- As2Se3 glass, one NH3 molecule, at the bottleneck of one simulation cell, centered 2.09 Å from the nearest atom of the unperturbed glass, shortest guest–host contact N···As 2.48 Å: transition-state theory on r2SCAN+rVV10 (remark: not checked against measurements; a learned potential made the glass; may hold only below about 10^4 Pa; a lower path may be missing; uncertain by an order of magnitude or more; a real film may be far more permeable) log10 of that cell's dilute-gas permeability in mol/(m s Pa) at 25 °C -18.8
- amorphous GeSe2, one NH3 molecule: transition-state theory on r2SCAN+rVV10 (remark: not checked against measurements; a learned potential made the glass; uncertain by an order of magnitude or more; a real film may be far more permeable; in some cells a lower path may be missing, or the top is approximate, as no saddle converged, or one of the path's saddles is unconfirmed, so the barrier may be too low) log₁₀[P/(mol m⁻¹ s⁻¹ Pa⁻¹)] for the dilute gas at 200 °C, 5-cell median -18.3, log₁₀[P/(mol m⁻¹ s⁻¹ Pa⁻¹)] for the dilute gas at 400 °C, 5-cell median -17.2